Formula; Space group; System; Theory; Remark; Result
La₆Zn₄O₁₃; Cm; element: O, temperature: 1200, vacancies: 2; PET-MAD corrected by r²SCAN+U, by classical dynamics; -; "log₁₀ of the oxygen self-diffusion coefficient (or its upper limit) from molecular dynamics with a DFT-corrected interatomic potential at 1200 K with 2% of O sites vacant -5.43 cm²/s; logarithm of the oxygen ion conductivity (or its upper limit) at 1200 K with 2% vacancies on the oxygen sublattice 0.24 log₁₀ of S/cm; O diffusion activation energy Ea (2% of O sites vacant, MD with a DFT-corrected MLIP) 0.59 eV"
YBi₃O₆; I-42m; -; PET-MAD corrected by r²SCAN+U, by classical dynamics; -; "log₁₀ of the oxygen self-diffusion coefficient (or its upper limit) from molecular dynamics with a DFT-corrected interatomic potential at 1200 K with 2% of O sites vacant -6.24 cm²/s; logarithm of the oxygen ion conductivity (or its upper limit) at 1200 K with 2% vacancies on the oxygen sublattice -0.93 log₁₀ of S/cm"
MgHfO₃; R3c; element: O, temperature: 1200, vacancies: 2; PET-MAD corrected by r²SCAN+U, by classical dynamics; -; "log₁₀ of the oxygen self-diffusion coefficient (or its upper limit) from molecular dynamics with a DFT-corrected interatomic potential at 1200 K with 2% of O sites vacant -7.96 cm²/s; logarithm of the oxygen ion conductivity (or its upper limit) at 1200 K with 2% vacancies on the oxygen sublattice -2.34 log₁₀ of S/cm; O diffusion activation energy Ea (2% of O sites vacant, MD with a DFT-corrected MLIP) 0.55 eV"
Sr2SnO4; Pbam; element: O, temperature: 1200, vacancies: 2; PET-MAD corrected by r²SCAN, by classical dynamics; perhaps an upper limit; log₁₀ of the oxygen self-diffusion coefficient (or its upper limit) from molecular dynamics with a DFT-corrected interatomic potential at 1200 K with 2% of O sites vacant -6.93 cm²/s
La5Bi3O12; P212121; element: O, temperature: 1200, vacancies: 2; PET-MAD corrected by r²SCAN+U, by classical dynamics; -; "log₁₀ of the oxygen self-diffusion coefficient (or its upper limit) from molecular dynamics with a DFT-corrected interatomic potential at 1200 K with 2% of O sites vacant -5.85 cm²/s; logarithm of the oxygen ion conductivity (or its upper limit) at 1200 K with 2% vacancies on the oxygen sublattice -0.49 log₁₀ of S/cm; O diffusion activation energy Ea (2% of O sites vacant, MD with a DFT-corrected MLIP) 0.77 eV"
TlLaO₃; P6₃cm; element: O, temperature: 1200, vacancies: 2; PET-MAD corrected by r²SCAN, by classical dynamics; -; "log₁₀ of the oxygen self-diffusion coefficient (or its upper limit) from molecular dynamics with a DFT-corrected interatomic potential at 1200 K with 2% of O sites vacant -6.75 cm²/s; logarithm of the oxygen ion conductivity (or its upper limit) at 1200 K with 2% vacancies on the oxygen sublattice -1.24 log₁₀ of S/cm"
Sr₂ZnO₃; Immm; element: O, temperature: 1200, vacancies: 2; PET-MAD corrected by r²SCAN+U, by classical dynamics; from simulated cells that differ widely; "log₁₀ of the oxygen self-diffusion coefficient (or its upper limit) from molecular dynamics with a DFT-corrected interatomic potential at 1200 K with 2% of O sites vacant -6.93 cm²/s; logarithm of the oxygen ion conductivity (or its upper limit) at 1200 K with 2% vacancies on the oxygen sublattice -1.58 log₁₀ of S/cm; O diffusion activation energy Ea (2% of O sites vacant, MD with a DFT-corrected MLIP) 1.45 eV"
NdAlO3; R-3c; element: O, temperature: 1200, vacancies: 2; PET-OMat corrected by r²SCAN, by classical dynamics; from simulated cells that differ widely; "log₁₀ of the oxygen self-diffusion coefficient (or its upper limit) from molecular dynamics with a DFT-corrected interatomic potential at 1200 K with 2% of O sites vacant -7.16 cm²/s; logarithm of the oxygen ion conductivity (or its upper limit) at 1200 K with 2% vacancies on the oxygen sublattice -1.54 log₁₀ of S/cm; O diffusion activation energy Ea (2% of O sites vacant, MD with a DFT-corrected MLIP) 0.72 eV"